{"compound": "(0001) surface of β-Si3N4 bearing 6.0 NH2 and 6.0 NH per square nanometer", "system": "band of the free N-H stretch of hydrogen-bonded NH2 bonded to Si (the higher in wavenumber of 2 such; one mode per cell) at the reacting site before the step N-H* + N-Hf(NH2)3* → (N)2Hf(NH2)2* + NH3 (earlier: HfCl4 binds at N-H and loses Cl as HCl, then NH3 replaces the grafted group's Cl with NH2, releasing HCl (three times)), in-plane cell area of 1.5 nm²", "method": "PBEsol", "remark": "not checked against measurements; rough, from few k-points", "total in-plane IR intensity per cell (both components added) [km/mol]": 43}
{"compound": "InAlP2 (space group P-4m2) with 12.5% of the Al atoms replaced by Ge (1.4×10²¹ cm⁻³)", "system": "non-SOC calculation, ordered alloy host at its undoped r2SCAN lattice constants, periodic neutral impurity array", "method": "r2SCAN", "remark": "not checked against measurements; one dopant per cell can't show mixed charge states", "number of delocalized host-band carriers per dopant atom": 0.00}
{"compound": "amorphous Ga-Zn oxide (Ga:Zn = 5:1)", "system": "O atom (bonded to 2 Ga and 1 Zn at 1.81 to 2.27 Å), defect-free, quenched sample 6", "method": "r2SCAN", "remark": "such values missed their lab check; a learned potential made the glass; the sign means little, as η is near 1", "nuclear quadrupole coupling constant C_Q of ¹⁷O [MHz]": -3.71, "EFG asymmetry parameter η": 0.90}
{"compound": "BAs (F-43m) with Te on 6.25% of the As sites (2.3×10²¹ cm⁻³)", "system": "periodic array of neutral dopants, at the undoped r2SCAN lattice, no spin-orbit coupling", "method": "TASK on r2SCAN geometries", "remark": "the same calculation in HSE06 missed its lab check", "calculated bandgap shift of the undoped host with the same number of added electrons and a uniform compensating background [eV]": -0.039, "m*_e,opt of the undoped host at matched carrier density with jellium compensation [m₀]": 0.386, "unscreened ω_p of the jellium-compensated pristine host at equal electron concentration [eV]": 2.85}
{"compound": "amorphous InGaO_x (In/Ga = 1/5)", "system": "O atom (bonded to 1 In and 2 Ga; 3.07 Å from the defect) at an O vacancy holding one H (charge -1; as H on metal; the missing O was bonded to 1 In and 2 Ga; nearest metals In at 1.9 Å, Ga at 2.0 Å, Ga at 2.8 Å, Ga at 3.5 Å and Ga at 3.6 Å)", "method": "HSE06 on r2SCAN geometries", "remark": "such values missed their lab check; a learned potential made the glass; it may ionize in a larger cell; metals trap two of the electrons, and in HSE06 such forms are almost never as stable as charge +1", "nuclear quadrupole coupling constant C_Q of ¹⁷O [MHz]": 5.13}
{"compound": "Mn-for-Ti substitution at the (113) twin boundary of C54-TiSi2", "system": "solute coverage 2.79 nm⁻², axes a < b < c", "method": "PBEsol + Landauer transport", "remark": "the same calculation in r2SCAN missed its lab check on pure metals' clean boundaries; what a magnetic solute adds depends strongly on the functional; the functionals differ on the solute's moment; may not be converged; its magnetic state is unsure", "impurity-induced excess boundary resistance (resistance × area) [fΩ m²]": 0.46, "specific resistance (resistance × area) [fΩ m²]": 2.11, "mean electron reflectivity [%]": 55.9, "specific Landauer conductance (per unit area) [×10¹⁵ S/m²]": 0.2646}
{"compound": "C", "space_group": "Fd-3m", "system": "Ti on C's site, charge +1, spin 1/2, about C1 symmetry, nucleus: C with 3 C at 1.46 to 1.53 Å and 1 Ti at 1.81 Å, 1.81 Å from the atom with the most spin, the higher in isotropic coupling's size of 2 such", "method": "HSE06", "¹³C hyperfine tensor eigenvalue with the smallest absolute value [MHz]": -1.56, "¹³C hyperfine tensor eigenvalue with the second-largest absolute value [MHz]": -2.02, "A(¹³C) principal value (largest in magnitude) [MHz]": 75.4, "core-polarization contribution to the ¹³C isotropic hyperfine coupling constant [MHz]": -29.5}
{"compound": "gas-phase reaction V(NCO)4 → V(NCO)3 + NCO", "method": "a collision-limit estimate on CCSD(T)//PBE0-D3(BJ)", "remark": "not checked against measurements; the program warned about an electronic state", "log10 of an upper bound on the high-pressure rate constant in s⁻¹ at 200 °C": -18.0, "log10 of an upper bound on the high-pressure rate constant in s⁻¹ at 300 °C": -11.7, "log10 of an upper bound on the high-pressure rate constant in s⁻¹ at 400 °C": -7.2}
{"compound": "amorphous InGaZnO_x (In/Ga/Zn molar ratio 3/2/1)", "system": "O atom (bonded to 4 In; 3.33 Å from the defect) at an O vacancy (charge 0; the missing O was bonded to 3 In; nearest metals In at 1.9 Å, In at 1.9 Å, In at 2.5 Å, In at 3.0 Å and Ga at 3.4 Å)", "method": "r2SCAN", "remark": "such values missed their lab check; a learned potential made the glass", "nuclear quadrupole coupling constant C_Q of ¹⁷O [MHz]": -2.00, "EFG asymmetry parameter η": 0.59}
{"compound": "HF2⁻ attack on Si(SiH3)3–Cl (molecular model of silicon after a halogen etch) in water with rupture of the Si–Cl bond", "system": "1 M etchant, 6 more waters treated explicitly, associative channel", "method": "ωB97M-V/SMD//B3LYP-D4", "remark": "this method missed its lab check; rough, as its top isn't a saddle", "contribution of the gas-phase electronic energy to Δ‡G at T = 25 °C [kJ/mol]": -39.6, "contribution of implicit solvation to the free energy of activation at 25 °C [kJ/mol]": 20.1, "ZPE contribution to ΔG‡ at 25 °C [kJ/mol]": 9.6, "thermal enthalpy contribution to the Gibbs free energy of activation at 25 °C [kJ/mol]": -0.9, "entropy term (-TΔS) of the free energy barrier at 25 °C [kJ/mol]": 55.7}
{"compound": "wurtzite ZnO", "space_group": "P63mc", "system": "Ir on Zn's site, net spin 0 μB at charge +3 and 1 μB at charge +2", "method": "r2SCAN + one-dimensional multiphonon theory with HSE06 coupling", "remark": "one charge would lose its carrier to a band; the repulsion is overstated; such values missed their lab check badly, and real capture can be far faster", "direct nonradiative multiphonon hole capture cross section at T = 300 K, initial charge state +2 [cm²]": 2e-24}
{"compound": "amorphous In-Ga-Zn oxide (In:Ga:Zn = 3:1:1)", "system": "Ga atom (bonded to 4 O; 3.31 Å from the defect) at an O vacancy holding two H (charge 0; as two H on metals; the missing O was bonded to 4 In; nearest metals In at 2.1 Å, In at 2.2 Å, In at 2.4 Å, In at 2.6 Å and In at 3.8 Å)", "method": "r2SCAN", "remark": "such values missed their lab check; a learned potential made the glass; the structure isn't a minimum in HSE06; the sign means little, as η is near 1", "quadrupole interaction constant C_Q of the ⁷¹Ga nucleus [MHz]": 13.0, "EFG asymmetry parameter η": 0.90}
{"compound": "wurtzite aluminium nitride", "space_group": "P6_3mc", "system": "Au atom occupying an Al lattice site, charge +1, spin 3/2, about C3v symmetry, nucleus: Al with 4 N at 1.87 to 1.89 Å, 3.17 Å from the atom with the most spin, mean of 6 alike", "method": "HSE06", "remark": "the sign means little, as η is near 1", "e²qQ/h of ²⁷Al [MHz]": -3.04, "EFG asymmetry parameter η": 0.90}
{"compound": "clean monoclinic WO3(001)", "system": "ordered monolayer of the carboxylic acid C12H22O2 (R-COOH → RCOO* + H*, R = undec-10-enyl, H* on a surface anion)", "method": "rev-vdW-DF2", "remark": "this kind of calculation missed its lab check; at one density or more, protons moved, so the layer isn't quite the equation's product", "surface coverage giving the lowest energy per molecule, out of 1.84 and 3.69 [molecules/nm²]": 3.69}
{"compound": "anatase titanium(IV) oxide", "system": "Ni atom occupying a Ti lattice site, spin magnetic moments of 1 and 2 μB in charge states -1 and -2, respectively", "method": "HSE06", "remark": "a lower electronic state was found; the host also self-traps holes; from an extrapolated curve; such barriers missed their lab check, and real ones can be far lower", "classical hole-capture energy barrier from the crossing of the configuration-coordinate curves, initial charge -2 [eV]": 0.02}
{"compound": "Co(0001) (clean surface)", "system": "surface Co atom (bonded to 9 Co, and to Cl of the adsorbate; 0.1 Å above the adsorbate-free surface's top heavy atom; one of 4 alike) beside intact adsorbed TaCl5, at a coverage of 1.19/nm²", "method": "r2SCAN ΔSCF on r2SCAN+rVV10 geometries", "remark": "its lab check passed, but had no case like this; about the mean of a spin-split line", "XPS chemical shift of Co 2p3/2 from the substrate component [eV]": -0.18, "Co 2p3/2 initial-state shift vs. the substrate line [eV]": -0.16, "Co 2p3/2 core-level shift from the substrate line (final-state part only) [eV]": -0.02}
{"compound": "Y diffusion along the coincident-site Rh(111)/SiO2(0001) heterointerface (O-terminated α-quartz SiO2)", "system": "13:4 surface unit cells, twist angle 13.9°, in-plane strain in SiO2 of -1.5% and -1.5%", "method": "RPBE", "remark": "the same calculation in r2SCAN missed its lab check; an idealized interface; metastable, as the host can rebuild around the defect; the defect probably lies lower away from the interface", "energy of the Y interstitial/interstitialcy relative to the lowest-energy Y configuration there [eV]": 1.63}
{"compound": "cubic indium monophosphide", "space_group": "F-43m", "system": "Re atom occupying an In lattice site, most favourable atomic arrangement for each defect charge", "method": "HSE06", "hydrostatic strain-induced shift in formation energy for charge state q = +1 at ΔV/V = -1.5%, with E_F at the valence band maximum [meV]": -76, "hydrostatic strain-induced shift in formation energy for charge state q = +1 at ΔV/V = +1.5%, with E_F at the valence band maximum [meV]": 74, "formation energy at -2% (001) biaxial strain relative to the unstrained crystal, charge state +1, Fermi level at the valence band maximum [meV]": -27, "formation energy at +2% (001) biaxial strain relative to the unstrained crystal, charge state +1, Fermi level at the valence band maximum [meV]": 216, "strain-induced shift in formation energy for charge state q = +1 with E_F at the valence band maximum, uniaxial stress along [110], ε = -1% [meV]": 27, "strain-induced shift in formation energy for charge state q = +1 with E_F at the valence band maximum, uniaxial stress along [110], ε = +1% [meV]": 55}
{"compound": "Sb_4 cluster adsorbed on Ir(111)", "system": "lowest-energy flat-lying configuration", "method": "r2SCAN+rVV10", "smallest Sb-Sb separation within the cluster [Å]": 3.22, "minimum distance to surface Ir atoms [Å]": 2.56, "net Bader charge of the cluster [e]": 2.06, "cluster net spin magnetic moment from Hirshfeld analysis [Bohr magnetons]": 0.0, "energy to detach the cluster from the support with its shape held frozen (positive if bound) [eV]": 15.32}
{"compound": "wurtzite gallium mononitride", "system": "pair made of a Ga monovacancy and a Sn atom occupying a Ga lattice site, charge +1, spin 3/2, about Cs symmetry, nucleus: Ga with 4 N at 1.93 to 1.95 Å, 3.91 Å from the atom with the most spin", "method": "DD-PBE0 on HSE06 geometries", "remark": "the ground state is unsure; the isotropic part lacks core polarization", "⁶⁹Ga isotropic hyperfine coupling [MHz]": -30.5, "⁶⁹Ga anisotropic hyperfine parameter b (A∥ = a + 2b) [MHz]": 1.04}
{"compound": "(101) face of α-cristobalite (SiO2) bearing 4.9 single silanols (≡Si–OH) per square nanometre", "system": "reaction O-H* + AlH3(NEtMe2) → O-AlH2(NEtMe2)* + H2 (first ligand exchange), in-plane supercell area of 1.63 nm²", "method": "r2SCAN+rVV10", "remark": "this method missed its lab check on barriers", "E_a (from the adsorbed state) [eV]": 0.48, "energy of the transition state with respect to the infinitely separated reactants [eV]": -0.41, "E(TS) − E(adsorbed products) [eV]": 1.88}
{"compound": "bare NiO(100) surface", "system": "etch step CF3I(g) → CF3 (near the surface, with no covalent bond to it) + I (on 2 Ni) (CF3I breaking its C-I bond), surface area of 1.38 nm² per cell", "method": "rev-vdW-DF2//r2SCAN+rVV10", "remark": "not checked against measurements; no Hubbard U; other bonds change too", "energy of the lowest-lying product found for the same dissociation relative to the separated reactants (connectivity may differ from that written) [eV]": -1.78}
{"compound": "gaseous CMe", "system": "name: methylcarbon", "method": "binary-encounter-Bethe (BEB) theory on G0W0 levels//ωB97X-D3(BJ)", "remark": "not checked against measurements", "electron-impact TICS at 70 eV [Å²]": 5.26, "electron-impact TICS at 100 eV [Å²]": 5.09, "electron-impact TICS at 200 eV [Å²]": 3.99, "electron-impact TICS at 500 eV [Å²]": 2.32, "electron-impact TICS at 1000 eV [Å²]": 1.40}
{"compound": "Si(110) with a monolayer of H (one on each outermost Si atom)", "system": "etch step (*Si)(*SiH)2Si(CH3) + HCl(g) → (*Si)(*SiH)SiCl(CH3) + *SiH2 (HCl breaking the Si-Si chain bond), simulation cell of 1.25 nm²", "method": "transition-state theory on HSE06-D3(BJ)//r2SCAN+rVV10 with a ωB97M-V cluster correction", "remark": "r2SCAN+rVV10 missed its lab check on barriers", "log10 reaction rate (s⁻¹ per free site, from gas, 1 Torr, 25 °C)": -27.3, "log10 reaction rate (s⁻¹ per free site, from gas, 1 Torr, 250 °C)": -14.5, "log10 reaction rate (s⁻¹ per free site, from gas, 1 Torr, 600 °C)": -7.5, "common logarithm of the rate coefficient in s⁻¹ for crossing the barrier from the adsorbed state at 25 °C": -20.7}
{"compound": "(0001) face of ruthenium with 25% of its hcp hollows filled by oxygen in a 2×2 superstructure", "system": "surface O atom (bonded to Ru, and to W of the adsorbate; 1.0 Å above the adsorbate-free surface's top heavy atom) beside reacted WCl6 (split into Cl4W (on O and Ru) and 2 × Cl (on Ru)), at a coverage of 0.99/nm²", "method": "RPBE ΔSCF on r2SCAN+rVV10 geometries", "remark": "its lab check passed, but had no case like this; other products may be lower", "O 1s BE (vs. E_F, one-point calibration to experiment) [eV]": 530.52}
{"compound": "metathesis reaction Ni(CH3)Cl + Al(CH3)3 → Ni(CH3)2 + Al(CH3)2Cl in the gas phase", "method": "ωB97X-D3(BJ)", "remark": "a ground state's spin is unsure", "new Ni–C bond length in the first product [Å]": 1.95, "Mayer bond order (MBO) of the newly formed Ni–C bond in the first product": 1.02, "q_Hirshfeld(Ni) in product 1 [e]": 0.39}
{"compound": "an As dangling bond (backed by one Al, one Ga and one In) with added O near the interface of Al2O3 on As-terminated In0.5Ga0.5As(001)", "system": "0.8 Å into the In0.5Ga0.5As from interface 2, the lower As-terminated (001) face of In0.5Ga0.5As against Al2O3", "method": "HSE06", "remark": "one site in one model; shallow levels aren't counted; a lower structure may be missing; the passivant also bonds to other atoms", "equilibrium trap charge state with the Fermi level at E_v of In0.5Ga0.5As [e]": 1, "stable charge state for the Fermi level at the In0.5Ga0.5As conduction band minimum [e]": -1}
{"compound": "bare (111) face of Pt", "system": "one impact of a neutral 4 eV Xe atom, 45° off normal, 0 K slab, initial line of flight 0.89 and 1.11 Å from two outermost-layer Pt atoms", "method": "PBEsol molecular dynamics", "remark": "not checked against measurements; one trajectory, not a mean", "kinetic energy E_k of Xe after scattering from the surface [eV]": 1.90, "ratio of outgoing to incoming kinetic energy for scattered xenon [%]": 47.4}
{"compound": "amorphous InGaZnO_x (In/Ga/Zn molar ratio 3/1/2)", "system": "In atom (bonded to 5 O and 1 H; to 6 O without the defect; 1.90 Å from the defect) at an O vacancy with one H 3.6 Å away (charge -1; as H on metal; the missing O was bonded to 3 In and 1 Ga; the metals nearest to the vacant site are Zn at 1.5 Å, Ga at 1.6 Å, In at 2.5 Å, Zn at 2.8 Å and Zn at 3.5 Å)", "method": "r2SCAN", "remark": "not checked against measurements; a learned potential made the glass; it may ionize in a larger cell; metals trap two of the electrons, and in HSE06 such forms are almost never as stable as charge +1; without the cell's charged background, about 0.2 eV higher per unit of positive charge; with the core hole its sign may differ", "initial-state contribution to the In 1s binding energy shift from the average over In atoms in the defect-free film [eV]": -0.10, "In 1s binding energy shift in the initial-state approximation, relative to the same atom without the defect [eV]": 0.11}
{"compound": "otherwise clean InSb(110)", "system": "reaction PH3(g) + CH3* → PH2* + CH4(g) (exchange with a surface group; the molecule's H atom bonds to the surface group's C atom, and the rest of the molecule stays on the surface) at a surface In atom, a neighbouring Sb bears H, 1.80 nm² cell", "method": "rev-vdW-DF2//r2SCAN+rVV10", "remark": "not checked against measurements", "ΔE_ads before reaction (negative if bound) [eV]": -0.56, "energy of reaction between isolated reactants and isolated products [eV]": -0.71, "reaction energy from separated reactants to adsorbed products, before desorption [eV]": -0.88, "product desorption energy [eV]": 0.17}
{"compound": "hydroxylated (111) surface of MgO with a bridging OH coverage of 13.1 nm⁻²", "system": "N atom (bonded to 2 C and Hf) of intact adsorbed Hf(NMe2)4, at a coverage of 1.09/nm²", "method": "HSE06 ΔSCF on r2SCAN+rVV10 geometries", "remark": "not checked against measurements", "ΔE_B(N 1s) vs. N bonded to 2 C and 1 Hf in Hf(NMe2)4(g) [eV]": -2.57}
{"compound": "4H-carborundum", "system": "pair made of a Mg atom occupying a Si lattice site and antisite C on the Si sublattice, 4H polytype, charge +1, spin 3/2, on the hexagonal site of Si and the quasi-cubic site of Si, about Cs symmetry, nucleus: C with 3 Si at 1.86 Å and 1 Mg at 2.24 Å, 5.23 Å from the atom with the most spin", "method": "HSE06", "¹³C hyperfine tensor eigenvalue with the smallest absolute value [MHz]": 4.26, "¹³C hyperfine tensor eigenvalue with the second-largest absolute value [MHz]": 5.02, "A(¹³C) principal value (largest in magnitude) [MHz]": 43.1, "core-polarization contribution to the ¹³C isotropic hyperfine coupling constant [MHz]": -15.0}